At the r2SCAN+rVV10 level, the reaction N-[C3H7Cl2Si]* + MoCl5 → N-MoCl4* + [C3H7Cl2Si]Cl at a full inhibitor layer of trichloro(propyl)silane (bound by Si(nPr)Cl3 + H* → SiC3H7Cl2* + HCl; 2.6 per nm²), less one molecule per cell, on a-Si3N4 surface bearing 4.3 NH2 groups and 4.3 NH groups per nm² (1.16 nm² supercell) (remark: not checked against measurements; from a constrained structure, not a true saddle; its edge-sharing tetrahedra may be unusually reactive; one patch of a glass that a learned potential made; the slab has a lower form) shows a transition-state energy referenced to the reactants at infinite separation of 1.85 eV and a barrier height measured from the adsorbed state of 2.60 eV.
According to ωB97M-V//r2SCAN+rVV10, the reaction Mo(CO)5* + H2 → Mo(CO)4(H2)* + CO on amorphous Ta2O5 surface model with OH at 4.7 nm⁻² and a bound Mo(CO)5 species produced from Mo(CO)6 with loss of CO (1.27 nm² supercell) (remark: not checked against measurements; one patch of a glass that a learned potential made; the ligand could probably leave far faster unaided; the reference surface relaxed to a lower form; the saddle may be that of another motion; the slab has a lower form) has a transition-state energy referenced to the reactants at infinite separation of 0.69 eV.
At the HSE06-D3(BJ)//r2SCAN+rVV10 level, the reaction O-H* + Mo(NtBu)2(NMe2)2 → O-Mo(NtBu)2(NMe2)* + HNMe2 (Mo(NtBu)2(NMe2)2 = bis(tert-butylimido)bis(dimethylamido)molybdenum) at a full inhibitor layer of trimethoxy(propyl)silane (bound by Si(nPr)(OMe)3 + H* → SiC5H13O2* + CH4O; 2.8 per nm²), less one molecule per cell, on a-SiO2 with a surface OH coverage of 4.1 per nm² (1.45 nm² supercell) (remark: not checked against measurements; one patch of a glass that a learned potential made; the slab has a lower form) shows a transition-state energy referenced to the reactants at infinite separation of -0.13 eV, a barrier height measured from the adsorbed state of 0.87 eV, a ΔE_rxn (separated reactants → adsorbed products) of -0.75 eV and a ΔE, separated reactants → separated products of 0.18 eV.
At the HSE06-D3(BJ)//r2SCAN+rVV10 level, the reaction O-[C4H12NSi]* + AlMe3 → O-AlMe2* + [C4H12NSi]Me (AlMe3 = trimethylaluminium) at a full inhibitor layer of bis(dimethylamino)dimethylsilane (bound by SiMe2(NMe2)2 + H* → SiC4H12N* + C2H7N; 1.8 per nm²) on a-Al2O3 with a surface OH coverage of 7.2 per nm² (1.11 nm² supercell) (remark: not checked against measurements; from a constrained structure, not a true saddle; one patch of a glass that a learned potential made; the slab has a lower form) shows a transition-state energy referenced to the reactants at infinite separation of 0.34 eV and a barrier height measured from the adsorbed state of 2.03 eV.
According to r2SCAN+rVV10, the reaction Si-O + H2O → Si-OH + H-O of one molecule with one Si-O bond in boron-doped amorphous silica (4 B per 15 Si, Si30B8O72 supercell) (single typical site: bond length 1.63 Å, Si under attack with 4 O neighbors, departing O with 2 Si neighbors and a bond angle of 140°) (remark: barely checked against measurements; the glass is a bond-switching model; probably about 0.2 eV too low, to judge by coupled cluster on molecules) has an energy of the activated complex relative to the free gas and the bare glass of 1.26 eV and an activation energy relative to the molecule's lowest-energy state next to the bond of 1.75 eV.
At the r2SCAN+rVV10 level, the reaction Ru(dmbd)(CO)3 → C9H9O3Ru* + H* (by C-H scission; Ru(dmbd)(CO)3 = tricarbonyl(2,3-dimethylbutadiene)ruthenium) at a full inhibitor layer of acetic acid (bound by AcOH → C2H3O2* + ½ H2; 7.6 per nm²) on bare Ru(0001) (1.57 nm² cell) (remark: not checked against measurements; from a constrained structure, not a true saddle; the inhibitors move aside, over an unknown barrier) shows a transition-state energy referenced to the reactants at infinite separation of 4.73 eV, a barrier height measured from the adsorbed state of 5.17 eV and a transition-state energy difference between the inhibited and uninhibited surfaces (inhibited − uninhibited, each at its best site) of 8.58 eV.
According to r2SCAN+rVV10, the reaction C3H8(g) → CH(CH3)2* + H* (dissociative adsorption) at two neighbouring top atoms (bare Si and bare Si) on otherwise hydrogen-covered 4H-SiC(0001) (0.98 nm² surface cell) (remark: this method missed its lab check on barriers; a higher saddle may lie on the way; a spin crossing wasn't calculated; its electronic state is in doubt) has an apparent barrier referenced to separated reactants of 0.60 eV.
According to rev-vdW-DF2//r2SCAN+rVV10, the reaction MoCl5 → MoCl5* (between the inhibitors) at a full inhibitor layer of butanethiol (bound by BuSH → C4H9S* + ½ H2; 5.9 per nm²), less one molecule per cell, on Mo (110), bare (1.54 nm² supercell) (remark: not checked against measurements; the inhibitors move aside, over an unknown barrier; the top may be a constrained point on the way into the layer) has a transition-state energy referenced to the reactants at infinite separation of -1.02 eV.
At the rev-vdW-DF2//r2SCAN+rVV10 level, the reaction [C6H6N]* + HfCl4 → Cl* + [C6H6N]HfCl3 at a full inhibitor layer of aniline (bound by aniline + OH* → C6H6N* + H2O; 4.2 per nm²) on a-HfO2 with a surface OH coverage of 6.7 per nm² (1.19 nm² supercell) (remark: not checked against measurements; from a constrained structure, not a true saddle; one patch of a glass that a learned potential made) shows a transition-state energy referenced to the reactants at infinite separation of 0.79 eV and a barrier height measured from the adsorbed state of 1.23 eV.
According to optB88-vdW//r2SCAN+rVV10, the reaction [C6H6N]* + MoO2Cl2 → Cl* + [C6H6N]MoO2Cl at a full inhibitor layer of aniline (bound by aniline + OH* → C6H6N* + H2O; 2.7 per nm²), less one molecule per cell, on amorphous TiO2 with 4.1 OH per nm² (1.46 nm² cell) (remark: not checked against measurements; a higher saddle may lie on the way; an unconfirmed saddle; one patch of a glass that a learned potential made) has a transition-state energy referenced to the reactants at infinite separation of -0.82 eV and a barrier height measured from the adsorbed state of 0.63 eV.
At the HSE06-D3(BJ)//r2SCAN+rVV10 level, the reaction MoCl5 → MoCl4* + Cl* at a full inhibitor layer of aniline (bound by aniline + OH* → C6H6N* + H2O; 2.3 per nm²) on hydroxylated monoclinic ZrO2(-111), with 4.5 bridging OH per nm² (1.33 nm² cell) (remark: not checked against measurements; an unconfirmed saddle; other bonds change too) shows a transition-state energy referenced to the reactants at infinite separation of -2.25 eV, a barrier height measured from the adsorbed state of 0.43 eV and a transition-state energy difference between the inhibited and uninhibited surfaces (inhibited − uninhibited, each at its best site) of 1.17 eV.
At the r2SCAN+rVV10 level, the reaction MoCl5 → MoCl4* + Cl* at a full inhibitor layer of butanal (bound by butanal → C4H7O* + H*; 3.8 per nm²), less one molecule per cell, on clean C54-TiSi2(001) (1.57 nm² supercell) (remark: not checked against measurements; an unconfirmed saddle; other bonds change too; the inhibitors move aside, over an unknown barrier; the slab has a lower form) shows a transition-state energy referenced to the reactants at infinite separation of -3.25 eV and a transition-state energy difference between the inhibited and uninhibited surfaces (inhibited − uninhibited, each at its best site) of 4.01 eV.
At the rev-vdW-DF2 on r2SCAN+rVV10 geometries level, the reaction Si-CH3 + HCl → Si-Cl + CH4 of one molecule with one Si-CH3 bond in amorphous porous organosilicate (SiCOH) with a 2:3 molar ratio of methyl groups to silicon (Si27C18O45H54 structural model) (representative scissile bond of 1.84 Å, attacked Si center bearing 3 O and 1 C, departing C bearing 3 H and 1 Si, angled 111°, 111° and 112° from that bond) (remark: barely checked against measurements; the glass is a bond-switching model; probably about 0.2 eV too low, to judge by coupled cluster on molecules) shows an energy of the activated complex relative to the free gas and the bare glass of 1.66 eV and an activation energy relative to the molecule's lowest-energy state next to the bond of 1.97 eV.
According to r2SCAN+rVV10, the reaction [C4H9S]* + Hf(MeCp)2Me(OMe) → Me* + [C4H9S]Hf(MeCp)2(OMe)* (Hf(MeCp)2Me(OMe) = methoxo(methyl)bis(methylcyclopentadienyl)hafnium) at a full inhibitor layer of butanethiol (bound by BuSH → C4H9S* + ½ H2; 6.1 per nm²) on Cu (111), bare (1.48 nm² supercell) (remark: not checked against measurements; a higher saddle may lie on the way; an inhibitor lifts off the surface, over an unknown barrier; includes a rearrangement of the surface; the top may be a constrained point on the way into the layer) has a transition-state energy referenced to the reactants at infinite separation of 2.04 eV.
According to r2SCAN+rVV10, the reaction S-S + HF → S-F + H-S of one molecule with one S-S bond in glassy GeS2 (at one 2.06 Å bond picked for a low transition state, with the attacked S bonded to 2 S, and the leaving S to 1 S and 1 Ge at an angle of 96° to the bond) (remark: barely checked against measurements; a learned potential made the glass; other bonds change too; probably about 0.2 eV too low, to judge by coupled cluster on molecules) has an energy of the activated complex relative to the free gas and the bare glass of 1.80 eV and an activation energy relative to the molecule's lowest-energy state next to the bond of 2.17 eV.
According to HSE06-D3(BJ)//r2SCAN+rVV10, the reaction O-H* + Ru(EtCp)2 → O-Ru(EtCp)* + EtCpH (Ru(EtCp)2 = bis(ethylcyclopentadienyl)ruthenium) at a full inhibitor layer of acetylacetone (enol) (bound by Hacac + OH* → C5H7O2* + H2O; 2.8 per nm²) on wurtzite CoO(0001) with 5.7 bridging OH per nm² (a model of cobalt's native oxide) (1.40 nm² cell) (remark: not checked against measurements; a higher saddle may lie on the way; an unconfirmed saddle; other bonds change too) has a transition-state energy referenced to the reactants at infinite separation of 3.96 eV, a barrier height measured from the adsorbed state of 4.71 eV and a transition-state energy difference between the inhibited and uninhibited surfaces (inhibited − uninhibited, each at its best site) of 2.79 eV.
According to rev-vdW-DF2 on r2SCAN+rVV10 geometries, the reaction Si-CH3 + H2O → Si-OH + CH4 of one molecule with one Si-CH3 bond in amorphous hydrogenated silicon carbide (a-SiC:H) containing 42 at.% hydrogen (Si40C44H60 model) (for one 1.85 Å bond chosen for a low-energy transition state, attacked Si bonded to 4 C, leaving C bonded to 3 H and 1 Si at 105°, 111° and 116° to that bond) (remark: barely checked against measurements; the glass is a bond-switching model; probably about 0.2 eV too low, to judge by coupled cluster on molecules) has an energy of the activated complex relative to the free gas and the bare glass of 1.61 eV and an activation energy relative to the molecule's lowest-energy state next to the bond of 2.05 eV.
At the optB88-vdW//r2SCAN+rVV10 level, the reaction Ta(NtBu)(NMe2)3 → Ta(NtBu)(NMe2)2* + NMe2* (Ta(NtBu)(NMe2)3 = (tert-butylimido)tris(dimethylamido)tantalum) at a full inhibitor layer of (dimethylamino)trimethylsilane (bound by SiMe3(NMe2) → SiC5H14N* + ½ H2; 2.0 per nm²), less one molecule per cell, on W (110), bare (1.48 nm² supercell) (remark: not checked against measurements) shows a transition-state energy referenced to the reactants at infinite separation of -1.26 eV, a barrier height measured from the adsorbed state of 0.52 eV, a transition-state energy difference between the inhibited and uninhibited surfaces (inhibited − uninhibited, each at its best site) of 2.45 eV and a ΔE_rxn (separated reactants → adsorbed products) of -1.80 eV.
According to rev-vdW-DF2//r2SCAN+rVV10, the reaction Mo(PhEt)2 → C16H19Mo* + H* (by C-H scission, on the surface's metal atoms; Mo(PhEt)2 = bis(ethylbenzene)molybdenum) at a full inhibitor layer of trimethoxy(propyl)silane (bound by Si(nPr)(OMe)3 → SiC5H13O2* + CH3O*; 1.7 per nm²), less one molecule per cell, on pristine (100) surface of TiN (1.78 nm² supercell) (remark: not checked against measurements; an unconfirmed saddle; its electronic state is in doubt) has a transition-state energy referenced to the reactants at infinite separation of 0.49 eV, a barrier height measured from the adsorbed state of 1.29 eV and a transition-state energy difference between the inhibited and uninhibited surfaces (inhibited − uninhibited, each at its best site) of 0.30 eV.
At the r2SCAN on r2SCAN+rVV10 geometries level, the reaction Si-C + H2O → Si-OH + H-C of one molecule with one Si-C bond in amorphous SiBCN network in which 8% of the atoms are hydrogen (simulation cell Si28B24N54C8H10) (representative scissile bond of 1.81 Å, attacked Si center bearing 2 N and 2 C, departing C bearing 2 B and 2 Si, angled 81°, 104° and 132° from that bond) (remark: barely checked against measurements; the glass is a bond-switching model; other bonds change too; this glass's gap and easiest reactions may be those of defects; probably about 0.2 eV too low, to judge by coupled cluster on molecules; the attacked bond doesn't fully break) shows an energy of the activated complex relative to the free gas and the bare glass of 2.54 eV and an activation energy relative to the molecule's lowest-energy state next to the bond of 3.07 eV.
At the r2SCAN on r2SCAN+rVV10 geometries level, the reaction Si-N + HF → Si-F + H-N of one molecule with one Si-N bond in amorphous SiCN:H dielectric whose H atomic fraction is 39% (represented by Si36N22C28H54) (mean value for 3 representative bonds) (remark: barely checked against measurements; the glass is a bond-switching model; probably about 0.2 eV too low, to judge by coupled cluster on molecules; at some sites the attacked bond doesn't fully break; at some sites a higher saddle may lie on the way) shows an energy of the activated complex relative to the free gas and the bare glass of 0.92 eV and an activation energy relative to the molecule's lowest-energy state next to the bond of 1.31 eV.
At the r2SCAN on r2SCAN+rVV10 geometries level, the reaction Al-N + NH3 → Al-NH2 + H-N of one molecule with one Al-N bond in amorphous AlN (lowest found in a search over such bonds) (remark: barely checked against measurements; a learned potential made the glass; probably about 0.2 eV too low, to judge by coupled cluster on molecules; the search is unsure in glasses with a metal; the molecule may have easier ways to react; the attacked bond doesn't fully break) shows an energy of the activated complex relative to the free gas and the bare glass of 0.33 eV.
According to PBE0-D3(BJ) on r2SCAN+rVV10 geometries, the reaction Si-C + H2O → Si-OH + H-C of one molecule with one Si-C bond in amorphous SiOCN network in which 11% of the atoms are hydrogen (simulation cell Si40O40N18C10H14) (single representative site, bond length 1.86 Å, nearest neighbors 2 O, 1 N and 1 C for the attacked Si and 2 H and 2 Si for the leaving C, whose other bonds lie at 109°, 110° and 112° to the breaking bond) (remark: barely checked against measurements; the glass is a bond-switching model; probably about 0.2 eV too low, to judge by coupled cluster on molecules) has an energy of the activated complex relative to the free gas and the bare glass of 1.73 eV and an activation energy relative to the molecule's lowest-energy state next to the bond of 2.47 eV.
According to r2SCAN+rVV10, the reaction [C2H3O2]* + Ru(tmm)(CO)3 → [C2H3O2]Ru(tmm)(CO)2* + CO (Ru(tmm)(CO)3 = tricarbonyl(trimethylenemethane)ruthenium) at a full inhibitor layer of acetic acid (bound by AcOH → C2H3O2* + ½ H2; 6.8 per nm²), less one molecule per cell, on Co (0001), bare (1.47 nm² supercell) (remark: not checked against measurements; from a constrained structure, not a true saddle; the true top may be higher) has a transition-state energy referenced to the reactants at infinite separation of 1.50 eV and a barrier height measured from the adsorbed state of 2.00 eV.